Calculated properties

Compound & Symmetry & System & Theory & Remark & Result \\
\hline
gas-phase dissociative ionization e⁻ + Hf(EtCp)(NMe2)2 → Hf(EtCp)(NMe2) + NMe2⁺ (rearranged) + 2 e⁻ & - & - & PBE0-D3(BJ)//ωB97X-D3(BJ) & not checked against measurements & thermochemical onset at 0 K 9.82 eV \\
amorphous multicomponent oxide with In, Ga and Zn cations in a mole ratio of 1:2:1 & - & O atom (bonded to 1 In, 1 Ga and 2 Zn; to 1 In, 1 Ga and 1 Zn without the defect; 2.92 Å from the defect) at an O vacancy holding two H (charge +2; as one H on metal and a hydroxyl; the missing O was bonded to 2 Ga and 1 Zn; nearest metals Ga at 1.6 Å, Zn at 2.7 Å, Ga at 2.8 Å, Ga at 2.8 Å and Ga at 3.1 Å) & r2SCAN & not checked against measurements; a learned potential made the glass; without the cell's charged background, about 0.2 eV higher per unit of positive charge; with the core hole its sign may differ & O 1s binding energy shift without final-state effects, relative to the O average in the defect-free film -0.05 eV; initial-state oxygen 1s core-electron binding energy minus that of the same atom without the defect 0.58 eV \\
uncovered W(110) substrate & - & one impact of a neutral 25 eV H atom, perpendicular impact, aimed 0.87 Å laterally from a surface W at the very top and 0.84 Å from a deeper W 2.1 Å beneath the top, 0 K slab, at the instant of greatest force on the projectile & RPBE on r2SCAN geometries & not checked against measurements; one trajectory, not a mean; leaves out the loss to the electrons, which may be larger & potential energy V (zero for the slab at rest with the projectile far away) 21.22 eV \\
amorphous CaMgSi2O6 & - & one triplet O2 molecule, at one cell's lowest site, centred 2.24 Å from the nearest atom of the undisturbed glass, closest contact O to O 2.48 Å & rev-vdW-DF2 on r2SCAN+rVV10 geometries & not checked against measurements; a learned potential made the glass; the search can miss sites where the gas takes an electron or reacts & ΔE$_{sol}$ (free gas → dissolved state, negative if exothermic) 0.42 eV \\
the reaction RuOF4* → RuF4* + O* on Ru(0001) precovered with 11.8 F per nm² & - & 1.02 nm² cell & harmonic transition-state theory on RPBE//rev-vdW-DF2 & may be too fast, as any rise to the separated fragments isn't counted; the reactant is unbound in this method, so this means little & lg(k$_{fwd}$/s⁻¹) at 200 °C -27.4; lg(k$_{fwd}$/s⁻¹) at 300 °C -20.9; lg(k$_{fwd}$/s⁻¹) at 400 °C -16.3 \\
gaseous Ru(EtCp)(dmpd) & - & name: (2,4-dimethylpentadienyl)(ethylcyclopentadienyl)ruthenium (DER) & binary-encounter-Bethe (BEB) theory on G0W0 levels//ωB97X-D3(BJ) & not checked against measurements & Maxwellian EII rate coefficient at kT_e = 2 eV 2.6e-15 m³/s; Maxwellian EII rate coefficient at kT_e = 3 eV 1.5e-14 m³/s; Maxwellian EII rate coefficient at kT_e = 5 eV 7.8e-14 m³/s; Maxwellian EII rate coefficient at kT_e = 10 eV 3.5e-13 m³/s \\
ruthenium dioxide & P4$_2$/mnm & migration of the B interstitial, top of the minimum-energy path for diffusion along [001], 4 O in the first coordination shell of B & r2SCAN & run without spin, though r2SCAN would give the crystal moments & minimum B-O distance 1.44 Å; distance between the B atom and the closest O site of the perfect lattice 1.72 Å; boron hopping distance 1.03 Å \\
silica & P4$_1$2$_1$2 & α-cristobalite type, shear plane (011), shear direction [100], other stresses relaxed to zero & PBEsol & past the first instability in r2SCAN & shear stress based on instantaneous area at a shear strain γ of 49% 16.3 GPa; shear stress based on instantaneous area at a shear strain γ of 50.7% 16.6 GPa; shear stress based on instantaneous area at a shear strain γ of 52.5% 16.5 GPa; shear stress based on instantaneous area at a shear strain γ of 56% 8.21 GPa \\
otherwise H-passivated 3C-SiC(001)-2×1 & - & reaction CH3* → CH2* + H* (decomposition of an adsorbed fragment; the group's H moves to a surface Si atom that is bonded to its site) at the two atoms of one dimer (Si-CH3 and bare Si), surface cell area 1.52 nm² & transition-state theory on ωB97M-V//r2SCAN+rVV10 & r2SCAN+rVV10 missed its lab check on barriers & decadic logarithm of the kinetic constant for passing over the barrier, k in s⁻¹, at 1100 °C 4.9; decadic logarithm of the kinetic constant for passing over the barrier, k in s⁻¹, at 1350 °C 6.3; decadic logarithm of the kinetic constant for passing over the barrier, k in s⁻¹, at 1600 °C 7.3 \\
diamond cubic silicon & - & interstitial Si neighboring Sb on a lattice site ($\mathrm{Si_{i}}$–$\mathrm{Sb_{Si}}$), net magnetization 0 μB (q = +1), 1 μB (q = 0), metastable geometry for q = +1 & DD-r2SCAN & it has rearranged away from the named sites & (0/+) defect level above the top of the valence band 0.13 eV; (0/+) defect level below the bottom of the conduction band 1.02 eV \\
amorphous In-Zn-O with In:Zn = 5:1 & - & O atom (bonded to 4 In at 2.08 to 2.39 Å), quenched sample no. 3, free of defects & LAK on r2SCAN geometries & such values missed their lab check; a learned potential made the glass & ¹⁷O quadrupole coupling constant (C_Q) -1.54 MHz \\
product complex of the gas-phase protolysis RuCp2 + CH3C(O)OH → Ru(CH3C(O)O)Cp + CpH & - & singlet spin state & ωB97X-D3(BJ) & - & d(H–C) for the bond formed by the reaction 1.11 Å; Mayer bond order for the hydrogen–carbon bond established in the course of the reaction 0.92 \\
amorphous Ga-Zn-O with Ga:Zn = 1:5 & - & O atom (of a hydroxyl; neighbours Zn at 1.98 Å (which has 4 O), Zn at 2.02 Å (4 O), Zn at 2.03 Å (4 O); H at 1.008 Å; 1.01 Å from the defect) at interstitial H (charge +1; as a hydroxyl; nearest metals Zn at 2.4 Å, Zn at 2.5 Å, Zn at 2.5 Å, Zn at 2.6 Å and Zn at 2.6 Å) & r2SCAN & such values missed their lab check; a learned potential made the glass & ¹⁷O quadrupole coupling constant (C_Q) -4.04 MHz; η (EFG) 0.76 \\
HZO & Pc & W-for-Hf substitution neighboring an Al-for-Zr substitution ($\mathrm{W_{Hf}}$–$\mathrm{Al_{Zr}}$), polar orthorhombic phase, Hf and Zr in alternate (001) planes, charge -2, spin 3/2, about C1 symmetry, nucleus: Al with 6 O at 1.87 to 2.08 Å, part of the defect, 3.62 Å from the atom with the most spin & PBEsol on HSE06 geometries & - & ²⁷Al quadrupolar coupling constant -3.52 MHz; site spin magnetisation (Voronoi-cell integration) 0.012 electrons \\
MoCl$_5$(a) → MoCl$_4$(a) + Cl(a) on the Mo(321) surface with a preadsorbed chlorine density of 7.2 atoms/nm² & - & 1.11 nm² surface supercell & rev-vdW-DF2 & this method missed its lab check on clean surfaces' barriers; the barrier may be too high, as the path starts above the reactants' lowest state; the layer rearranges into a higher form than its reference, and a lower one may exist; no saddle was found on the path; the clean surface's value is doubtful & gas-referenced peak energy of the proposed pathway relative to that on the bare surface 4.35 eV \\
adsorbed CH$_3$C(O)O on Pt(111) & - & - & rev-vdW-DF2 & - & minimum bond length from adsorbed-species oxygen to surface platinum 2.10 Å; longest intra-adsorbate C-H bond length 1.10 Å; carbon–carbon bond length in the adsorbate 1.51 Å; C–O bond distance in the adsorbate 1.27 Å \\
amorphous Ga-Zn oxide (Ga:Zn = 1:2) & - & Zn atom (neighbours O at 1.93, 2.18 and 2.36 Å; H at 1.53 Å; nearest metal Zn at 2.83 Å; 1.53 Å from the defect) at an O vacancy holding two H (charge 0; as two H on metals; the missing O was bonded to 1 Ga and 3 Zn; nearest metals Ga at 1.8 Å, Zn at 2.1 Å, Zn at 2.2 Å, Zn at 3.1 Å and Zn at 3.2 Å) & HSE06 ΔSCF on r2SCAN geometries & not checked against measurements; a learned potential made the glass; includes a lasting rearrangement of the glass & core-electron binding energy shift ΔCEBE of Zn 2p from the Zn mean in the defect-free film 0.59 eV \\
amorphous Al3O3N & - & reaction Al-O + NH3 → Al-NH2 + H-O of one molecule with one Al-O bond, at one 1.78 Å bond picked for a low transition state and for a low product, with the attacked Al bonded to 4 O and 1 N, and the leaving O to 3 Al at angles of 131° and 134° to the bond & rev-vdW-DF2 on r2SCAN+rVV10 geometries & barely checked against measurements; a learned potential made the glass; other bonds change too; probably about 0.2 eV too low, to judge by coupled cluster on molecules; the search is unsure in glasses with a metal; the attacked bond doesn't fully break & TS energy (relative to the isolated molecule and bare glass) 1.45 eV \\
IrCl3 + CH4 → IrH(CH3)Cl3 (gas phase, oxidative addition) & - & - & ωB97M-V//ωB97X-D3(BJ) & this method missed its lab check on transition metals' reaction enthalpies; a species has a lower, rearranged form; strong spin-orbit coupling is left out & ΔH of reaction at 298 K 13.9 kJ/mol; free enthalpy of reaction Δ$_r$G at 100 °C and 1 bar 68.3 kJ/mol; free enthalpy of reaction Δ$_r$G at 200 °C and 1 bar 82.6 kJ/mol; free enthalpy of reaction Δ$_r$G at 300 °C and 1 bar 96.5 kJ/mol; free enthalpy of reaction Δ$_r$G at 400 °C and 1 bar 110.1 kJ/mol \\
Mo at the Σ27 (115)[1$\bar{1}$0] symmetric tilt grain boundary of fcc Cu & - & solute in place of Cu, solute density per area 1.0 nm⁻² & LDA + Landauer transport & the same calculation in r2SCAN missed its lab check on pure metals' clean boundaries; may depend on the cell's size; what a magnetic solute adds depends strongly on the functional; the functionals differ on the solute's moment; may not be converged; the boundary changed form in its last relaxation; its magnetic state is unsure & specific resistance, ↑ spin channel only 0.839 fΩ m²; RA of the spin-down channel alone 0.839 fΩ m² \\
a 3-atom Fe cluster on monolayer 1T-HfS2 & - & lowest form found, unreacted with the surface & r2SCAN+rVV10 & this method missed its lab check; a much lower form may have been missed; rests on an intact structure that is metastable against reacting with the surface; the heaped form may be barely stable, or a saddle & adatom detachment energy (one atom, final state an isolated adatom) -0.10 eV \\
gaseous Sb(tBu)Cl2 & - & name: (tert-butyl)dichloroantimony & ωB97X-D3(BJ) & - & Hirshfeld charge on Sb 0.41 e; Hirshfeld partial charge of the t-Bu group -0.03 e; net charge on each Cl atom from Hirshfeld population analysis -0.19 e \\
O-site N with added H close to the a-Al$_2$O$_3$/a-InGaZnO$_4$ interface & - & distance from interface 2 into the amorphous InGaZnO$_4$: 0.6 Å & r2SCAN & one site in one model; includes a wider rearrangement of the stack; an unsure charge correction; the passivant doesn't stay bonded at the defect; not checked against measurements & energy gain on capture of a free H atom (positive if bound) without change of the charge state +3 3.78 eV; energy gain on capture of a free H atom (positive if bound) without change of the charge state +2 4.62 eV \\
monoclinic zirconia & - & Bi-for-Zr substitution ($\mathrm{Bi_{Zr}}$), total magnetic moment 0 μB for q = +1 and 1 μB for q = 0 & HISS & one charge is never the lowest (negative U); such barriers missed their lab check, and real ones can be far lower & Marcus barrier for electron capture in charge state +1 0.96 eV \\